formula & symmetry & system & theory & result \\
\hline
trigonal Al3AsSb2 & #156 & uniaxial strain ∥ [0001]: +3%, transverse dimensions constant & GGA-PBEsol & ⟨d_NN⟩ 2.591 Å; shortest Al–neighbor distance in the first coordination shell 2.511 Å; longest Al–X distance (X = first-shell neighbor) 2.719 Å \\
tetragonal AlBAs2 & #115 & uniaxial strain ∥ [100]: +1%, transverse dimensions constant & GGA-PBEsol & ⟨d_NN⟩ 2.221 Å; shortest Al–neighbor distance in the first coordination shell 2.408 Å; longest Al–X distance (X = first-shell neighbor) 2.413 Å \\
wurtzite ZnS & #186 & +1.5% biaxial (0001) strain at constant perpendicular cell length & GGA-PBEsol & ⟨d_NN⟩ 2.339 Å; shortest Zn–neighbor distance in the first coordination shell 2.339 Å; longest Zn–X distance (X = first-shell neighbor) 2.344 Å \\
hexagonal HfNb3N4 & #187 & same cell size and shape as HfZr3N4 & GGA-PBEsol & ⟨d_NN⟩ 2.261 Å; average distance from the Nb site to its 6 nearest neighbors 2.264 Å \\
CaRu2P2 & I4/mmm & on the lattice of CaRu2As2 & GGA-PBEsol & ⟨d_NN⟩ 2.542 Å; average distance from the P site to its 5 nearest neighbors 2.466 Å \\
hexagonal RuAl & #187 & same cell size and shape as RuCu & GGA-PBEsol & ⟨d_NN⟩ 2.607 Å; average distance from the Al site to its 12 nearest neighbors 2.614 Å \\
zinc-blende GaSb & #216 & -3.6% biaxial (001) strain at constant perpendicular cell length & GGA-PBEsol & ⟨d_NN⟩ 2.583 Å; shortest Sb–neighbor distance in the first coordination shell 2.583 Å; longest Sb–X distance (X = first-shell neighbor) 2.583 Å \\
zircon-type YPO4 & - & same cell size and shape as LuPO4 & GGA-PBEsol & ⟨d_NN⟩ 1.660 Å; average distance from the Y site to its 8 nearest neighbors 2.302 Å \\
tetragonal TaNi3 & #139 & same cell size and shape as TaGa3 & GGA-PBEsol & ⟨d_NN⟩ 2.670 Å; average distance from the Ni site to its 12 nearest neighbors 2.802 Å \\
NbAs & I41md & on the lattice of NbP & GGA-PBEsol & ⟨d_NN⟩ 2.521 Å; average distance from the As site to its 6 nearest neighbors 2.522 Å \\
cubic Pb2MgWO6 & - & same cell size and shape as Ba2MgWO6 & r2SCAN meta-GGA & ⟨d_NN⟩ 2.145 Å; average distance from the Pb site to its 12 nearest neighbors 2.870 Å \\
α-GeTe & - & +2% biaxial (0001) strain at constant perpendicular cell length & r2SCAN meta-GGA & ⟨d_NN⟩ 2.843 Å; shortest Ge–neighbor distance in the first coordination shell 2.843 Å; longest Ge–X distance (X = first-shell neighbor) 3.348 Å \\
rock-salt CaSe & #225 & uniaxial strain ∥ [001]: +3%, transverse dimensions constant & GGA-PBEsol & ⟨d_NN⟩ 2.931 Å; shortest Se–neighbor distance in the first coordination shell 2.931 Å; longest Se–X distance (X = first-shell neighbor) 3.019 Å \\
cristobalite-type BPO4 & #82 & +3% biaxial (100) strain at constant perpendicular cell length & r2SCAN meta-GGA & ⟨d_NN⟩ 1.481 Å \\
trigonal GaBPSb & #156 & uniaxial strain ∥ [0001]: -4.5%, transverse dimensions constant & GGA-PBEsol & ⟨d_NN⟩ 2.115 Å; shortest B–neighbor distance in the first coordination shell 1.943 Å; longest B–X distance (X = first-shell neighbor) 1.943 Å \\
tetragonal GaAl2BN4 & #121 & +1.6% biaxial (100) strain at constant perpendicular cell length & GGA-PBEsol & ⟨d_NN⟩ 1.740 Å; shortest Ga–neighbor distance in the first coordination shell 1.991 Å; longest Ga–X distance (X = first-shell neighbor) 1.991 Å \\